{"formula": "elementary step CH3CH2I* → C2H5* + I* on C6H6-covered Mo(110) with 1.7 preadsorbed C6H6 per nm²", "case": "1.75 nm² cell", "xc": "harmonic transition-state theory on optB88-vdW//rev-vdW-DF2", "remark": "the same calculation in rev-vdW-DF2 missed its lab check on clean surfaces' barriers; further bonds break past the saddle", "log10 kf(200 °C) in s⁻¹": 13.0, "log10 kf(300 °C) in s⁻¹": 12.9, "log10 kf(400 °C) in s⁻¹": 12.8, "log10 kb (s⁻¹ per site, unit coverages) at 300 °C": -3.5}
{"formula": "reaction Ni(CH2CHCH2)(Cp)* → Ni(CH2CCH2)(Cp)* + H* on Ni-terminated δ-Ni2Si(100) (axes b < a < c)", "xc": "harmonic transition-state theory on rev-vdW-DF2", "remark": "this method missed its lab check on barriers; an adsorbate's ring lies on the surface, and has nearly left its metal; the barrier may be too low, as DFT didn't follow the whole path; DFT didn't follow the whole path", "log10 kf(200 °C) in s⁻¹": -1.0, "log10 kf(300 °C) in s⁻¹": 1.5, "log10 kf(400 °C) in s⁻¹": 3.3, "log10 kb (s⁻¹ per site, unit coverages) at 300 °C": 3.4}
{"formula": "reaction Ni(acac)2* → Ni(CH3C(O)CHC(CH2)O)(acac)* + H* on Ni/Si-terminated NiSi(111) precovered with 3.9 I per nm²", "case": "1.54 nm² cell, acac: acetylacetonate", "xc": "harmonic transition-state theory on r2SCAN+rVV10//rev-vdW-DF2", "remark": "the same calculation in rev-vdW-DF2 missed its lab check on clean surfaces' barriers; may be too fast, as any rise to the separated fragments isn't counted", "log10 kf(200 °C) in s⁻¹": -1.6, "log10 kf(300 °C) in s⁻¹": 1.0, "log10 kf(400 °C) in s⁻¹": 2.9, "log10 γ (reaction probability per gas-phase collision with the surface, no blocking by the layer, 300 °C)": -0.4}
{"formula": "the reaction Zr(N(CH3)2)2* + H* → Zr(N(CH3)2)* + HN(CH3)2* on Al-terminated D023-ZrAl3(110)", "xc": "harmonic transition-state theory on r2SCAN+rVV10//rev-vdW-DF2", "remark": "the same calculation in rev-vdW-DF2 missed its lab check on barriers; the saddle is only one stage's, and another may be higher; DFT didn't follow the whole path", "log10 of the site-normalized forward rate constant in s⁻¹ at unit coverages, 200 °C": -3.5, "log10 of the site-normalized forward rate constant in s⁻¹ at unit coverages, 300 °C": -0.4, "log10 of the site-normalized forward rate constant in s⁻¹ at unit coverages, 400 °C": 1.8, "log10 kb (s⁻¹ per site, unit coverages) at 300 °C": 6.0}
{"formula": "the reaction Ir(C2H4)2(acac)* → Ir(CH3C(O)CC(CH3)O)(C2H4)2* + H* on Ir(211) precovered with 7.7 NH per nm²", "case": "1.82 nm² cell, acac: acetylacetonate", "xc": "harmonic transition-state theory on RPBE//rev-vdW-DF2", "remark": "the barrier may be far too high, as the path may not begin at the reactant's lowest pose; may be too fast, as any rise to the separated fragments isn't counted; the reactant is unbound in this method, so this means little", "log10 kf(200 °C) in s⁻¹": -20.3, "log10 kf(300 °C) in s⁻¹": -14.7, "log10 kf(400 °C) in s⁻¹": -10.8}
{"formula": "the reaction Hf(CH3)(NH2)Cp2* + H* → Hf(NH2)Cp2* + CH4* on Hf/N-terminated HfN(100)", "xc": "harmonic transition-state theory on rev-vdW-DF2", "remark": "this method missed its lab check on barriers", "log10 of the site-normalized forward rate constant in s⁻¹ at unit coverages, 200 °C": -6.7, "log10 of the site-normalized forward rate constant in s⁻¹ at unit coverages, 300 °C": -3.2, "log10 of the site-normalized forward rate constant in s⁻¹ at unit coverages, 400 °C": -0.7, "log10 kb (s⁻¹ per site, unit coverages) at 300 °C": -5.6}
{"formula": "SiH3CH3* → SiH2CH3* + H* on Co-precovered, Si-terminated CoSi2(111) (5.4 Co/nm²)", "case": "1.12 nm² cell", "xc": "harmonic transition-state theory on r2SCAN+rVV10//rev-vdW-DF2", "remark": "the same calculation in rev-vdW-DF2 missed its lab check on clean surfaces' barriers; may include the slab's own magnetism; an adsorbed state may be short-lived; it may split as it lands; the saddle has no imaginary mode on a rigid slab", "log10 kf(200 °C) in s⁻¹": 13.0, "log10 kf(300 °C) in s⁻¹": 13.1, "log10 kf(400 °C) in s⁻¹": 13.0}
{"formula": "elementary step *COH → *CO + *H on tetragonal-phase MoSi2(110) with mixed Mo/Si termination", "xc": "harmonic transition-state theory on r2SCAN+rVV10//rev-vdW-DF2", "remark": "the same calculation in rev-vdW-DF2 missed its lab check on barriers", "log10 kf(200 °C) in s⁻¹": 3.2, "log10 kf(300 °C) in s⁻¹": 4.9, "log10 kf(400 °C) in s⁻¹": 6.1, "log10 kb (s⁻¹ per site, unit coverages) at 300 °C": -3.4}
{"formula": "the reaction HCHO* → CH2* + O* on Rh(111) precovered with 9.9 CO per nm²", "case": "1.01 nm² cell", "xc": "harmonic transition-state theory on optB88-vdW//rev-vdW-DF2", "remark": "the same calculation in rev-vdW-DF2 missed its lab check on clean surfaces' barriers", "log10 kf(200 °C) in s⁻¹": -3.8, "log10 kf(300 °C) in s⁻¹": -1.0, "log10 kf(400 °C) in s⁻¹": 0.9, "log10 kb (s⁻¹ per site, unit coverages) at 300 °C": 2.6, "log10 γ (reaction probability per gas-phase collision with the surface, no blocking by the layer, 300 °C)": -10.8}
{"formula": "dissociation of adsorbed Al(CH3)F2 into adsorbed Al(CH3)F and F on Pt(111)", "xc": "harmonic transition-state theory on RPBE//rev-vdW-DF2", "remark": "a bond is so stretched that an adsorbate may be little more than its pieces", "log10 kf(200 °C) in s⁻¹": -3.3, "log10 kf(300 °C) in s⁻¹": -0.6, "log10 kf(400 °C) in s⁻¹": 1.3, "log10 kb (s⁻¹ per site, unit coverages) at 300 °C": 12.6}
{"formula": "the reaction SiCl4* → SiCl3* + Cl* on Si-terminated tetragonal WSi2(112) precovered with 8.0 Cl per nm²", "case": "1.24 nm² cell", "xc": "harmonic transition-state theory on rev-vdW-DF2", "remark": "this method missed its lab check on clean surfaces' barriers; the surface itself rearranges; the layer has a lower arrangement that the search missed; the barrier may be too high, as the path starts above the reactants' lowest state; the layer rearranges into a higher form than its reference, and a lower one may exist; may include a further rebuilding of the surface; may be too fast, as any rise to the separated fragments isn't counted", "log10 kf(200 °C) in s⁻¹": -19.4, "log10 kf(300 °C) in s⁻¹": -14.0, "log10 kf(400 °C) in s⁻¹": -10.2}
{"formula": "bond cleavage in AlH(CH3)2* yielding AlH(CH3)* and CH3* on the Al-terminated θ-CuAl2(001) facet with a pre-existing Cl adlayer of 9.6 atoms per nm²", "case": "1.46 nm² cell", "xc": "harmonic transition-state theory on r2SCAN+rVV10//rev-vdW-DF2", "remark": "the same calculation in rev-vdW-DF2 missed its lab check on clean surfaces' barriers; the surface itself rearranges; the layer rearranges into a higher form than its reference, and a lower one may exist; the layer has a lower arrangement that the search missed; the barrier may be too high, as the path starts above the reactants' lowest state; may include a further rebuilding of the surface", "log10 kf(200 °C) in s⁻¹": -2.7, "log10 kf(300 °C) in s⁻¹": -0.3, "log10 kf(400 °C) in s⁻¹": 1.4}
{"formula": "dissociation of adsorbed CH3CH(CH2)NCHCHNCH(CH3)CH3 into CH3CH(CH3)NCHCHNC(CH2)CH3* and H* on Al-terminated NiAl(100)", "xc": "harmonic transition-state theory on optB88-vdW//rev-vdW-DF2", "remark": "the same calculation in rev-vdW-DF2 missed its lab check on barriers", "log10 kf(200 °C) in s⁻¹": 6.5, "log10 kf(300 °C) in s⁻¹": 7.6, "log10 kf(400 °C) in s⁻¹": 8.4, "log10 kb (s⁻¹ per site, unit coverages) at 300 °C": 5.8}
{"formula": "reaction Ru(hfac)2(CO)2* + O* → Ru(hfac)(CO)2* + CF3C(O)2CHC(CF3)O* on Ru(0001) precovered with 5.0 O per nm²", "case": "1.59 nm² cell, hfac: hexafluoroacetylacetonate", "xc": "harmonic transition-state theory on r2SCAN+rVV10//rev-vdW-DF2", "remark": "the same calculation in rev-vdW-DF2 missed its lab check on clean surfaces' barriers; only an estimate, as no saddle converged; may be too fast, as any rise to the separated fragments isn't counted", "log10 of the site-normalized forward rate constant in s⁻¹ at unit coverages, 200 °C": -13.6, "log10 of the site-normalized forward rate constant in s⁻¹ at unit coverages, 300 °C": -8.8, "log10 of the site-normalized forward rate constant in s⁻¹ at unit coverages, 400 °C": -5.4}
{"formula": "the reaction Cu(P(CH3)3)(acac)* + H* → Cu(P(CH3)3)* + Hacac* on Al/Cu-terminated η2-CuAl(001) (axes b < c < a)", "case": "Hacac: acetylacetone (enol), acac: acetylacetonate", "xc": "harmonic transition-state theory on r2SCAN+rVV10//rev-vdW-DF2", "remark": "the same calculation in rev-vdW-DF2 missed its lab check on barriers; the path's real top is probably higher; only an estimate, as no saddle converged", "log10 of the site-normalized forward rate constant in s⁻¹ at unit coverages, 200 °C": -3.7, "log10 of the site-normalized forward rate constant in s⁻¹ at unit coverages, 300 °C": -0.8, "log10 of the site-normalized forward rate constant in s⁻¹ at unit coverages, 400 °C": 1.3, "log10 kb (s⁻¹ per site, unit coverages) at 300 °C": -0.6}
{"formula": "*SiH3CH3 decomposition to *CH3 + *SiH3 over the Si-terminated (10-12) facet of TaSi2 already covered by 7.9 Br adatoms per nm²", "case": "1.53 nm² cell", "xc": "harmonic transition-state theory on optB88-vdW//rev-vdW-DF2", "remark": "the same calculation in rev-vdW-DF2 missed its lab check on clean surfaces' barriers; the surface itself rearranges; an adsorbed state may be short-lived; the layer has a lower arrangement that the search missed; the layer rearranges into a higher form than its reference, and a lower one may exist; may include a further rebuilding of the surface", "log10 kf(200 °C) in s⁻¹": -32.6, "log10 kf(300 °C) in s⁻¹": -25.0, "log10 kf(400 °C) in s⁻¹": -19.7, "log10 kb (s⁻¹ per site, unit coverages) at 300 °C": -6.3}
{"formula": "reaction Co(Me-amd)2* → Co(Me-amd)* + Me-amd* on Co/Si-terminated CoSi(100) precovered with 6.4 Cl per nm²", "case": "1.56 nm² cell, Me-amd: N,N'-dimethylacetamidinate", "xc": "harmonic transition-state theory on optB88-vdW//rev-vdW-DF2", "remark": "the same calculation in rev-vdW-DF2 missed its lab check on clean surfaces' barriers; the barrier may be far too high, as the path may not begin at the reactant's lowest pose; no saddle, and the path may rise further; may be too fast, as any rise to the separated fragments isn't counted; DFT didn't follow the whole path", "log10 kf(200 °C) in s⁻¹": 7.2, "log10 kf(300 °C) in s⁻¹": 8.2, "log10 kf(400 °C) in s⁻¹": 9.0, "log10 γ (reaction probability per gas-phase collision with the surface, no blocking by the layer, 300 °C)": 0.0}
{"formula": "HfSi(210) surface reaction SiHI3* → SiHI2* + I* (Si-terminated slab, cell edges b < c < a)", "xc": "harmonic transition-state theory on rev-vdW-DF2", "remark": "this method missed its lab check on barriers; an adsorbate has partly split; it probably has a faster way to split; further bonds break past the saddle", "log10 kf(200 °C) in s⁻¹": 11.6, "log10 kf(300 °C) in s⁻¹": 11.8, "log10 kf(400 °C) in s⁻¹": 11.9, "log10 kb (s⁻¹ per site, unit coverages) at 300 °C": 3.6}
{"formula": "reaction Rh(CH2CHCH2)(CO)2* → Rh(CH2CCH2)(CO)2* + H* on Si-terminated MnP-type RhSi(011) (axes b < a < c) precovered with 3.8 N(CH3)2 per nm²", "case": "1.58 nm² cell", "xc": "harmonic transition-state theory on optB88-vdW//rev-vdW-DF2", "remark": "the same calculation in rev-vdW-DF2 missed its lab check on clean surfaces' barriers; the barrier may be too low, as DFT didn't follow the whole path; may be too fast, as any rise to the separated fragments isn't counted", "log10 kf(200 °C) in s⁻¹": -3.2, "log10 kf(300 °C) in s⁻¹": -0.2, "log10 kf(400 °C) in s⁻¹": 1.9, "log10 γ (reaction probability per gas-phase collision with the surface, no blocking by the layer, 300 °C)": -2.7}
{"formula": "*SiH3CH3 decomposition to *CH3 + *SiH3 over the Si-terminated (10-12) facet of NbSi2 already covered by 6.5 Br adatoms per nm²", "case": "1.53 nm² cell", "xc": "harmonic transition-state theory on RPBE//rev-vdW-DF2", "remark": "the surface itself rearranges; an adsorbed state may be short-lived; the layer rearranges into a higher form than its reference, and a lower one may exist; the reactant is unbound in this method, so this means little", "log10 kf(200 °C) in s⁻¹": -14.4, "log10 kf(300 °C) in s⁻¹": -10.1, "log10 kf(400 °C) in s⁻¹": -7.1}
{"formula": "the reaction Al(C2H5)(acac)* → Al(acac)* + C2H5* on Al/Ru-terminated RuAl(110)", "case": "acac: acetylacetonate", "xc": "harmonic transition-state theory on r2SCAN+rVV10//rev-vdW-DF2", "remark": "the same calculation in rev-vdW-DF2 missed its lab check on barriers; the slab's lower magnetic state isn't used", "log10 kf(200 °C) in s⁻¹": 7.7, "log10 kf(300 °C) in s⁻¹": 9.0, "log10 kf(400 °C) in s⁻¹": 9.9, "log10 kb (s⁻¹ per site, unit coverages) at 300 °C": 9.8}
{"formula": "reaction cyclo[C(CH3)(SiCl2)CHCHCHCH]* → (MeCp)* + SiCl2* on Sc/Si-terminated ScSi(010) (axes c < a < b)", "xc": "harmonic transition-state theory on r2SCAN+rVV10//rev-vdW-DF2", "remark": "the same calculation in rev-vdW-DF2 missed its lab check on barriers; the path may rise further; the barrier may be far too high, as the path may not begin at the reactant's lowest pose; only an estimate, as no saddle converged; further bonds break past the saddle", "log10 kf(200 °C) in s⁻¹": 9.4, "log10 kf(300 °C) in s⁻¹": 10.0, "log10 kf(400 °C) in s⁻¹": 10.4, "log10 kb (s⁻¹ per site, unit coverages) at 300 °C": -4.0}
{"formula": "β-Mo2N(001) surface reaction MoF5(ad) + H(ad) → MoF4(ad) + HF(ad) (Mo/N termination)", "xc": "harmonic transition-state theory on rev-vdW-DF2", "remark": "this method missed its lab check on barriers; the path's real top is probably higher; only an estimate, as no saddle converged", "log10 of the site-normalized forward rate constant in s⁻¹ at unit coverages, 200 °C": -4.0, "log10 of the site-normalized forward rate constant in s⁻¹ at unit coverages, 300 °C": -0.9, "log10 of the site-normalized forward rate constant in s⁻¹ at unit coverages, 400 °C": 1.3}
{"formula": "reaction Si(CH3)3(OCH(CH2N(CH3)2)(CH3))* → dmap* + Si(CH3)3* on Ni(111)", "case": "dmap: 1-dimethylamino-2-propoxide", "xc": "harmonic transition-state theory on r2SCAN+rVV10//rev-vdW-DF2", "remark": "the same calculation in rev-vdW-DF2 missed its lab check on barriers", "log10 kf(200 °C) in s⁻¹": -0.8, "log10 kf(300 °C) in s⁻¹": 1.3, "log10 kf(400 °C) in s⁻¹": 2.8, "log10 kb (s⁻¹ per site, unit coverages) at 300 °C": -2.4, "base-10 logarithm of the reactive sticking coefficient at 300 °C": -2.9}
{"formula": "reaction SiH2I2* → SiH2I* + I* on Si-terminated C54-TiSi2(111) precovered with 3.9 (Cp) per nm²", "case": "1.82 nm² cell", "xc": "harmonic transition-state theory on r2SCAN+rVV10//rev-vdW-DF2", "remark": "the same calculation in rev-vdW-DF2 missed its lab check on clean surfaces' barriers; an adsorbed state may be short-lived; it may split as it lands; the layer has a lower arrangement that the search missed; the barrier may be far too high, as the top wasn't joined to the reactant; no saddle, as the path falls straight to the products", "log10 kf(200 °C) in s⁻¹": 3.3, "log10 kf(300 °C) in s⁻¹": 4.8, "log10 kf(400 °C) in s⁻¹": 5.8}
{"formula": "reaction Zr(CH3O)* → Zr* + CH3O* on Si-terminated ZrSi2(021) (axes c < a < b)", "xc": "harmonic transition-state theory on optB88-vdW//rev-vdW-DF2", "remark": "the same calculation in rev-vdW-DF2 missed its lab check on barriers; a much lower path may exist", "log10 kf(200 °C) in s⁻¹": -6.3, "log10 kf(300 °C) in s⁻¹": -3.2, "log10 kf(400 °C) in s⁻¹": -1.0, "log10 kb (s⁻¹ per site, unit coverages) at 300 °C": 2.0}
{"formula": "the reaction Al(N(CH3)2)(iPr-amd)* → Al(N(CH3)2)* + iPr-amd* on Al-terminated Ni2Al3(10-11)", "case": "iPr-amd: N,N'-diisopropylacetamidinate", "xc": "harmonic transition-state theory on r2SCAN+rVV10//rev-vdW-DF2", "remark": "the same calculation in rev-vdW-DF2 missed its lab check on barriers; a much lower path may exist; DFT didn't follow the whole path", "log10 kf(200 °C) in s⁻¹": -3.3, "log10 kf(300 °C) in s⁻¹": -0.4, "log10 kf(400 °C) in s⁻¹": 1.6, "log10 kb (s⁻¹ per site, unit coverages) at 300 °C": -2.9}